orthorhombic Mg₂Rh₃In (space group Cmmm, orthorhombic) was studied in r²SCAN, where its nearest-neighbour Mg–Rh distance equals 2.68 Å and its nearest-neighbour Rh–In distance equals 2.71 Å.
orthorhombic VCrB₄ (space group Immm, orthorhombic) was studied in r²SCAN (remark: metallic, and in good metals electrons carry most of the heat), where its ratio of bulk to shear moduli (K/G) equals 1.11, its P-wave velocity VP equals 10.0 km s⁻¹, its transverse speed of sound equals 6.40 km s⁻¹, its average speed of sound equals 7.03 km s⁻¹, its θD equals 1052 K and its κph,min equals 3.2 W/m·K.